According to LAK on r2SCAN geometries, an O atom (bonded to 1 In, 1 Ga and 1 Zn; to 1 In, 1 Ga and 2 Zn without the defect; 2.83 Å from the defect) at an O vacancy (charge +2; the missing O was bonded to 3 In and 1 Zn; nearest metals In at 2.2 Å, In at 2.4 Å, Zn at 2.5 Å, In at 2.5 Å and Zn at 3.1 Å) in InGaZnO4 in the amorphous state (remark: such values missed their lab check; a learned potential made the glass) has an oxygen-17 quadrupolar coupling C_Q of 4.27 MHz.